First-principles data

formula & case & method & remark & result \\
\hline
the N-terminated rock-salt TaN(111) / bcc W(110) junction & listed from the bottom up, matched at 5:6 surface cells, strained by up to 1%, each crystal's close-packed rows turned from the last one's by 19° & r2SCAN & an idealized interface & net areal charge density σ_Bader of the lower TaN -6.4 e/nm²; net Bader charge of the upper W normalised to interface area 6.4 e/nm² \\
amorphous indium gallium zinc oxide with an atomic ratio of In:Ga:Zn = 3:1:2 & Zn atom (bonded to 4 O at 1.92 to 2.02 Å), non-defective cell, melt-quench realization 1 & r2SCAN & such values missed their lab check; a learned potential made the glass; the sign means little, as η is near 1 & ⁶⁷Zn quadrupolar coupling constant C_Q -11.1 MHz; EFG asymmetry parameter η 0.90 \\
Σ67 (337) symmetric tilt grain boundary with a [1-10] tilt axis in fcc rhodium & - & RPBE & the same calculation in r2SCAN missed its lab check; a lower structure may exist & σGB (grain boundary energy) 1.051 J/m2 \\
amorphous indium gallium zinc oxide with an atomic ratio of In:Ga:Zn = 2:3:1 & In atom (neighbours O at 2.06, 2.10, 2.14, 2.33 and 2.54 Å; nearest metal Ga at 3.12 Å; 3.83 Å from the defect) at an O vacancy (charge +2; the missing O was bonded to 2 In, 1 Ga and 1 Zn; nearest metals Ga at 1.7 Å, Zn at 2.1 Å, In at 2.4 Å, In at 2.5 Å and In at 3.5 Å) & HSE06 on r2SCAN geometries & such values missed their lab check, which had only other elements; a learned potential made the glass; includes a lasting rearrangement of the glass & ¹¹⁵In NMR quadrupolar coupling parameter C_Q -338 MHz; EFG asymmetry parameter η 0.31 \\